Calculated properties

Within DFT-PBEsol, InAl5As6 (space group P3m1) (+2.4% shear strain between [1-100] and [11-20]) (remark: doubtful) is found to have an average high-frequency dielectric constant of 10.36 and a static refractive index n(0) averaged over directions of 3.218. Within DFT-PBEsol, cubic cesium antimonide (remark: doubtful) is found to have an average high-frequency dielectric constant of 8.149 and a static refractive index n(0) averaged over directions of 2.855. Measurements on Cs3Sb (phase not stated) find a refractive index of 2.96 (at 532 nm).